We ran r²SCAN on an In atom (bonded to 6 O; 3.73 Å from the defect) at an O vacancy holding one H (charge -1; as H on metal; the missing O was bonded to 1 Ga and 3 Zn; nearest metals Zn at 1.7 Å, Ga at 2.1 Å, Zn at 2.5 Å, Zn at 2.8 Å and In at 2.8 Å) in amorphous In-Ga-Zn oxide (In:Ga:Zn = 2:1:2) (remark: such values missed their lab check, which had only other elements; a learned potential made the glass; it may ionize in a larger cell; metals trap two of the electrons, and in HSE06 such forms are almost never as stable as charge +1) and found that its ¹¹⁵In quadrupolar coupling constant C_Q is 204 MHz and its asymmetry parameter of the nuclear quadrupole interaction is 0.59.
When an In atom (bonded to 6 O; to 5 O without the defect; 2.69 Å from the defect) at interstitial H (charge -1; as a hydroxyl; nearest metals In at 2.5 Å, In at 2.6 Å, In at 2.7 Å, In at 2.7 Å and In at 3.0 Å) in amorphous 10:1:1 indium-gallium-zinc oxide is calculated with LAK on r2SCAN geometries (remark: such values missed their lab check, which had only other elements; a learned potential made the glass; it may ionize in a larger cell; metals trap two of the electrons, and in HSE06 such forms are almost never as stable as charge +1; includes a lasting rearrangement of the glass), the ¹¹⁵In quadrupolar coupling constant C_Q is 230 MHz.
When an In atom (bonded to 5 O; 2.96 Å from the defect) at an O vacancy holding two H (charge 0; as two H on metals; the missing O was bonded to 1 In and 2 Zn; nearest metals Zn at 1.9 Å, In at 2.1 Å, Zn at 2.1 Å, Zn at 2.8 Å and Zn at 3.0 Å) in amorphous 5:1:6 indium-gallium-zinc oxide is calculated with HSE06 on r2SCAN geometries (remark: such values missed their lab check, which had only other elements; a learned potential made the glass; includes a lasting rearrangement of the glass), the ¹¹⁵In quadrupolar coupling constant C_Q is -183 MHz.
We ran LAK on r2SCAN geometries on an In atom (bonded to 4 O; 3.95 Å from the defect) at an O vacancy holding two H (charge 0; as two H on metals; the missing O was bonded to 3 In; nearest metals In at 1.9 Å, In at 2.1 Å, In at 2.3 Å, In at 3.1 Å and Ga at 3.4 Å) in amorphous In-Ga-Zn oxide (In:Ga:Zn = 2:1:1) (remark: such values missed their lab check, which had only other elements; a learned potential made the glass) and found that its ¹¹⁵In quadrupolar coupling constant C_Q is 131 MHz.
When an In atom (bonded to 6 O at 2.07 to 2.23 Å) in a-InGaZnO$_4$ cooled at a rate of 3 × 10¹² K/s (defect-free, melt-quenched sample 6) is calculated with r²SCAN (remark: such values missed their lab check, which had only other elements; a learned potential made the glass), the ¹¹⁵In quadrupolar coupling constant C_Q is 119 MHz and the asymmetry parameter of the nuclear quadrupole interaction is 0.78.
We ran HSE06 on r2SCAN geometries on an In atom (bonded to 5 O at 2.08 to 2.28 Å) in a-InGaO (In:Ga = 3:1) (defect-free, melt-quenched sample 5) (remark: such values missed their lab check, which had only other elements; a learned potential made the glass) and found that its ¹¹⁵In quadrupolar coupling constant C_Q is 148 MHz.
We ran HSE06 on r2SCAN geometries on an In atom (neighbours O at 2.14, 2.17, 2.17, 2.22 and 2.38 Å; H at 1.89 Å; nearest metal Ga at 3.13 Å; 1.89 Å from the defect) at interstitial H (charge -1; as H on metal; nearest metals In at 1.9 Å, In at 2.3 Å, Ga at 3.0 Å, Ga at 3.1 Å and In at 3.2 Å) in a-InGaO (In:Ga = 2:1) (remark: such values missed their lab check, which had only other elements; a learned potential made the glass; usually not the lowest form at this charge) and found that its ¹¹⁵In quadrupolar coupling constant C_Q is 191 MHz and its asymmetry parameter of the nuclear quadrupole interaction is 0.75.
When an In atom (bonded to 6 O; 2.95 Å from the defect) at interstitial H (charge +1; as a hydroxyl; nearest metals Ga at 2.4 Å, In at 2.6 Å, In at 2.7 Å, In at 2.9 Å and Ga at 3.1 Å) in amorphous In-Ga oxide (In:Ga = 1:2) is calculated with HSE06 on r2SCAN geometries (remark: such values missed their lab check, which had only other elements; a learned potential made the glass; the sign means little, as η is near 1), the ¹¹⁵In quadrupolar coupling constant C_Q is 154 MHz.
We ran r²SCAN on an In atom (bonded to 6 O at 2.09 to 2.37 Å) (the lower in coupling of 2 such) in amorphous In$_2$O$_3$ (defect-free, melt-quenched sample 7) (remark: such values missed their lab check, which had only other elements; a learned potential made the glass) and found that its ¹¹⁵In quadrupolar coupling constant C_Q is -238 MHz and its asymmetry parameter of the nuclear quadrupole interaction is 0.52.
When an In atom (bonded to 6 O; 3.91 Å from the defect) at interstitial H (charge -1; as H on metal; nearest metals In at 1.7 Å, In at 3.0 Å, Ga at 3.1 Å, Ga at 3.3 Å and Ga at 3.6 Å) in amorphous In-Ga-Zn oxide (In:Ga:Zn = 2:3:1) is calculated with LAK on r2SCAN geometries (remark: such values missed their lab check, which had only other elements; a learned potential made the glass; usually not the lowest form at this charge), the ¹¹⁵In quadrupolar coupling constant C_Q is -85 MHz.
We ran LAK on r2SCAN geometries on an In atom (with a share of the trapped electrons; neighbours O at 2.09, 2.11 and 2.15 Å; nearest metal In at 2.78 Å; 4.36 Å from the defect) at interstitial H (charge -1; as a hydroxyl; nearest metals Zn at 2.2 Å, In at 2.3 Å, In at 2.6 Å, In at 2.8 Å and In at 3.4 Å) in a-InZnO (In:Zn = 5:1) (remark: such values missed their lab check, which had only other elements; a learned potential made the glass; it may ionize in a larger cell; metals trap two of the electrons, and in HSE06 such forms are almost never as stable as charge +1; the sign means little, as η is near 1) and found that its ¹¹⁵In quadrupolar coupling constant C_Q is 211 MHz and its asymmetry parameter of the nuclear quadrupole interaction is 0.95.
When an In atom (bonded to 5 O; 2.54 Å from the defect) at an O vacancy (charge +2; the missing O was bonded to 1 In, 1 Ga and 1 Zn; nearest metals Ga at 2.2 Å, In at 2.5 Å, Zn at 2.6 Å, In at 3.1 Å and Ga at 3.5 Å) in amorphous 3:2:1 indium-gallium-zinc oxide is calculated with LAK on r2SCAN geometries (remark: such values missed their lab check, which had only other elements; a learned potential made the glass), the ¹¹⁵In quadrupolar coupling constant C_Q is -270 MHz.
We ran r²SCAN on an In atom (bonded to 6 O; 3.44 Å from the defect) at an O vacancy with one H 2.3 Å away (charge -1; as H on metal; the missing O was bonded to 1 In and 3 Zn; the metals nearest to the vacant site are In at 1.5 Å, Zn at 1.7 Å, Zn at 1.9 Å, Zn at 2.4 Å and Zn at 3.4 Å) in amorphous In-Zn oxide (In:Zn = 1:1) (remark: such values missed their lab check, which had only other elements; a learned potential made the glass; it may ionize in a larger cell; metals trap two of the electrons, and in HSE06 such forms are almost never as stable as charge +1) and found that its ¹¹⁵In quadrupolar coupling constant C_Q is 254 MHz and its asymmetry parameter of the nuclear quadrupole interaction is 0.37.
We ran HSE06 on r2SCAN geometries on an In atom (bonded to 5 O; 3.59 Å from the defect) at an O vacancy holding one H (charge -1; as H on metal; the missing O was bonded to 2 In and 2 Zn; nearest metals Zn at 1.7 Å, In at 1.9 Å, Zn at 2.2 Å, In at 2.4 Å and Zn at 3.3 Å) in amorphous In-Ga-Zn oxide (In:Ga:Zn = 3:1:1) (remark: such values missed their lab check, which had only other elements; a learned potential made the glass; it may ionize in a larger cell; metals trap two of the electrons, and in HSE06 such forms are almost never as stable as charge +1) and found that its ¹¹⁵In quadrupolar coupling constant C_Q is 143 MHz.
We ran HSE06 on r2SCAN geometries on an In atom (bonded to 5 O; 3.86 Å from the defect) at interstitial H (charge -1; as H on metal; nearest metals Ga at 1.7 Å, In at 1.8 Å, Ga at 2.7 Å, In at 3.1 Å and Ga at 3.3 Å) in a-InGaO (In:Ga = 1:1) (remark: such values missed their lab check, which had only other elements; a learned potential made the glass; usually not the lowest form at this charge; includes a lasting rearrangement of the glass) and found that its ¹¹⁵In quadrupolar coupling constant C_Q is 342 MHz.
We ran HSE06 on r2SCAN geometries on an In atom (bonded to 4 O; 3.30 Å from the defect) at interstitial H (charge -1; as a hydroxyl; nearest metals Ga at 2.5 Å, Ga at 2.5 Å, Ga at 2.6 Å, Ga at 2.6 Å and Ga at 2.9 Å) in a-InGaO (In:Ga = 1:5) (remark: such values missed their lab check, which had only other elements; a learned potential made the glass; metals trap two of the electrons, and in HSE06 such forms are almost never as stable as charge +1; includes a lasting rearrangement of the glass) and found that its ¹¹⁵In quadrupolar coupling constant C_Q is -240 MHz.
When an In atom (bonded to 5 O; 2.56 Å from the defect) at interstitial H (charge +1; as a hydroxyl; nearest metals Zn at 2.4 Å, Zn at 2.5 Å, In at 2.6 Å, In at 2.7 Å and In at 2.7 Å) in amorphous In-Zn oxide (In:Zn = 1:3) is calculated with HSE06 on r2SCAN geometries (remark: such values missed their lab check, which had only other elements; a learned potential made the glass; the sign means little, as η is near 1), the ¹¹⁵In quadrupolar coupling constant C_Q is 259 MHz.
We ran HSE06 on r2SCAN geometries on an In atom (bonded to 5 O at 2.06 to 2.24 Å) in amorphous 1:2:1 indium-gallium-zinc oxide (defect-free, melt-quenched sample 5) (remark: such values missed their lab check, which had only other elements; a learned potential made the glass) and found that its ¹¹⁵In quadrupolar coupling constant C_Q is -260 MHz.
When an In atom (bonded to 5 O; 3.76 Å from the defect) at interstitial H (charge -1; as H on metal; nearest metals Zn at 1.5 Å, Zn at 1.8 Å, Zn at 1.9 Å, Zn at 2.9 Å and Zn at 3.4 Å) in amorphous 2:1:3 indium-gallium-zinc oxide is calculated with HSE06 on r2SCAN geometries (remark: such values missed their lab check, which had only other elements; a learned potential made the glass; usually not the lowest form at this charge; includes a lasting rearrangement of the glass; the sign means little, as η is near 1), the ¹¹⁵In quadrupolar coupling constant C_Q is -310 MHz.
We ran r²SCAN on an In atom (bonded to 5 O; 3.80 Å from the defect) at an O vacancy with one H 4.2 Å away (charge -1; as H on metal; the missing O was bonded to 1 In and 3 Zn; the metals nearest to the vacant site are Ga at 1.5 Å, In at 1.8 Å, Zn at 2.5 Å, Zn at 2.6 Å and Zn at 3.3 Å) in amorphous 1:1:4 indium-gallium-zinc oxide (remark: such values missed their lab check, which had only other elements; a learned potential made the glass; metals trap two of the electrons, and in HSE06 such forms are almost never as stable as charge +1) and found that its ¹¹⁵In quadrupolar coupling constant C_Q is -52 MHz and its asymmetry parameter of the nuclear quadrupole interaction is 0.74.
When an In atom (bonded to 6 O; 2.78 Å from the defect) at interstitial H (charge +1; as a hydroxyl; nearest metals Ga at 2.4 Å, In at 2.8 Å, Ga at 2.8 Å, Ga at 3.0 Å and In at 3.1 Å) in amorphous 1:4:1 indium-gallium-zinc oxide is calculated with r²SCAN (remark: such values missed their lab check, which had only other elements; a learned potential made the glass), the ¹¹⁵In quadrupolar coupling constant C_Q is 219 MHz and the asymmetry parameter of the nuclear quadrupole interaction is 0.46.
When an In atom (bonded to 6 O at 2.14 to 2.32 Å) in a-InZnO (In:Zn = 2:1) (defect-free, melt-quenched sample 6) is calculated with r²SCAN (remark: such values missed their lab check, which had only other elements; a learned potential made the glass), the ¹¹⁵In quadrupolar coupling constant C_Q is 176 MHz and the asymmetry parameter of the nuclear quadrupole interaction is 0.89.
We ran r²SCAN on an In atom (bonded to 5 O; to 6 O without the defect; 3.82 Å from the defect) at an O vacancy holding two H (charge 0; as two H on metals; the missing O was bonded to 1 Ga and 3 Zn; nearest metals Zn at 1.7 Å, Zn at 2.0 Å, Ga at 2.3 Å, Zn at 2.9 Å and Ga at 3.2 Å) in amorphous 1:3:2 indium-gallium-zinc oxide (remark: such values missed their lab check, which had only other elements; a learned potential made the glass) and found that its ¹¹⁵In quadrupolar coupling constant C_Q is 222 MHz and its asymmetry parameter of the nuclear quadrupole interaction is 0.76.
We ran HSE06 on r2SCAN geometries on an In atom (bonded to 5 O; 2.87 Å from the defect) at interstitial H (charge +1; as a hydroxyl; nearest metals Zn at 2.4 Å, Ga at 2.5 Å, In at 2.6 Å, In at 2.8 Å and In at 2.9 Å) in amorphous 4:1:1 indium-gallium-zinc oxide (remark: such values missed their lab check, which had only other elements; a learned potential made the glass) and found that its ¹¹⁵In quadrupolar coupling constant C_Q is 112 MHz.
When an In atom (bonded to 5 O; to 6 O without the defect; 2.41 Å from the defect) at an O vacancy (charge +2; the missing O was bonded to 4 In; nearest metals In at 2.3 Å, In at 2.4 Å, In at 2.4 Å, Zn at 2.8 Å and In at 3.3 Å) in amorphous In-Ga-Zn oxide (In:Ga:Zn = 1:1:2) is calculated with r²SCAN (remark: such values missed their lab check, which had only other elements; a learned potential made the glass; includes a lasting rearrangement of the glass), the ¹¹⁵In quadrupolar coupling constant C_Q is -212 MHz and the asymmetry parameter of the nuclear quadrupole interaction is 0.65.